| Formula | Space group | Method | Result |
|---|---|---|---|
| Mg5Ag4Cu | P4/mmm | PET-OMat-S (machine-learned potential) | polycrystalline shear modulus in the Voigt-Reuss-Hill approximation 29.06 GPa; E_VRH 75.56 GPa; elastic modulus C11 82.25 GPa; elastic modulus C12 51.56 GPa; elastic modulus C13 55.27 GPa; elastic modulus C33 78.11 GPa |
| Li2SrAg2P2 | R-3m | PET-MAD-S 1.6 (machine-learned potential) | polycrystalline shear modulus in the Voigt-Reuss-Hill approximation 34.68 GPa; E_VRH 86.21 GPa; elastic modulus C11 130.7 GPa; elastic modulus C12 45.83 GPa; elastic modulus C13 16.47 GPa; elastic modulus C33 97.16 GPa |
| In₄Nb₃O₁₆Ta | #5 | MACE-MPA-0 (machine-learned potential) | polycrystalline shear modulus in the Voigt-Reuss-Hill approximation 59.11 GPa; E_VRH 156.5 GPa; largest normal-mode wavenumber at the simulation cell's Brillouin-zone center 794.1 cm^-1; excess enthalpy over a mechanical mixture of C2 InTaO₄ and C2 InNbO₄ 0.320 meV per atom; Hill-averaged Poisson ratio 0.324; v_L (polycrystal) 5.934 km/s |
| AgCsPRb | #40 | PET-OMat-S+D3(BJ) (machine-learned potential) | polycrystalline shear modulus in the Voigt-Reuss-Hill approximation 9.23 GPa; E_VRH 24.12 GPa; largest normal-mode wavenumber at the simulation cell's Brillouin-zone center 281.9 cm^-1; Hill-averaged Poisson ratio 0.307; v_L (polycrystal) 2.688 km/s; transverse elastic wave velocity in the polycrystal 1.418 km/s |